Simulation summary

Compound	Symmetry	System	Functional	Remark	E_form [eV per atom]	experimental value
Ba4Mg4PbGe3 (barium magnesium lead germanide)	I4mm, tetragonal	-	HSE06	-	-0.60	-
Ti3Pd3SiGe2	P-62m, hexagonal	-	LAK	doubtful: it includes the strain energy of another functional's geometry	-0.63	-
Hf2RuSi2 (hafnium ruthenium silicide)	P4/mbm, tetragonal	-	HSE06	doubtful: it includes the strain energy of another functional's geometry	-1.00	-
CaZr4Zn5	P4/mmm	-	r²SCAN+SOC	doubtful: it includes the strain energy of another functional's geometry	-0.29	-
ordered Ag2SiSe0.5S0.5Te2	Cm, monoclinic	-	mBEEF	doubtful: it includes the strain energy of another functional's geometry	-0.18	-
In6GaSn2 intermetallic	C2/m, monoclinic	-	BEEF-vdW	doubtful: it includes the strain energy of another functional's geometry	0.06	-
RhCu2Al3	P-3m1	-	PET-OMat-S (machine-learned potential)	-	-0.51	-
MgBeHg8S4Se6	C2, monoclinic	-	SevenNet-0 (machine-learned potential)	-	-0.32	-
YPtAg intermetallic	Cmcm, orthorhombic	-	HSE06	doubtful: it includes the strain energy of another functional's geometry	-0.91	-
TaPt2 intermetallic	Immm, orthorhombic	-	PBEsol	-	-0.77	-
Cd3SSeTe	Cc, monoclinic	-	PET-OMat-S (machine-learned potential)	-	-0.56	-
MgCuAgGeO4	I-4, tetragonal	-	SevenNet-0 (machine-learned potential)	-	-1.36	-
iridium(III) sulfide (Ir2S3)	Pbcn, orthorhombic	-	PBEsol	-	-0.48	formation enthalpy -58.4 kcal/mol (298 K)
Ti3Sb (titanium antimonide)	I4/mcm, tetragonal	-	PET-OMat-S (machine-learned potential)	-	-0.32	-
Hg3Zn4Te7 (mercury zinc telluride)	Cm, monoclinic	-	r²SCAN+D4	doubtful: it includes the strain energy of another functional's geometry	-0.38	-
WSnS4 (tungsten tin sulfide)	Pmmn, orthorhombic	free-standing 2D crystal, 1 monolayer	vdW-DF3-opt1	doubtful: it includes the strain energy of another functional's geometry	-0.38	-